{"formula": "BeCl6Li4", "sg": "No. 9", "xc": "r²SCAN+rVV10", "shear modulus [GPa]": 12, "Young's modulus [GPa]": 30}